compound	space group	system	functional	remark	result
C6H4Br2S	P21/c, #14	pressure: 1.5 GPa	HSE06+D3	-	longest C bond length in the first coordination shell 1.435 angstrom; dilatation ΔV/V -11.78 %
KReF6	Fm-3m	-	PBEsol	doubtful: the average over energy may be far from the value at the Fermi level itself, and can even change the other way	D(E) averaged from about 0.2 eV below to about 0.2 eV above E_F 1.017 states/eV per atom
Cd5 S1 Se1 Te3	R3m, #160	+4.5% biaxial strain parallel to (0001)	PET-OMat-S (machine-learned potential)	-	total energy per atom referenced to zero strain 26.75 meV per atom; mean in-plane stress (negative in compression) 2.743 GPa
Cr1 F6 Tl1	R-3, #148	+0.75% biaxial strain parallel to (0001)	HSE06	-	calculated band gap 3.3 eV
TiVCr	Imma	on the lattice of TiTaCr	PBEsol	-	elastic-constant Debye temperature T_D 366.2 K
Ba1 Bi1 S3	Pm-3m, #221	-	MACE-MPA-0 (machine-learned potential)	-	enthalpy of formation -0.8 eV/atom
Ag5 Ga1 Mn2	Pbam, #55	-	r2SCAN+rVV10	not the ground state	D(E) averaged from about 0.4 eV below to about 0.4 eV above E_F 0.390 states/eV per atom; electron spin polarization in an energy window around E_F -31.26 %; maximum spin magnetic moment on a single atom 4.290 μ_B
Al1 In6 Sb7	R3, #146	-	vdW-DF3-opt1	-	elastic stiffness constant C44 17.64 GPa; VRH Poisson's ratio 0.300; hardness (Vickers, empirical estimate) 3.013 GPa; isotropic aggregate V_P 3.573 km/s; S-wave velocity of the polycrystalline material 1.911 km/s; elastic-constant Debye temperature T_D 196.1 K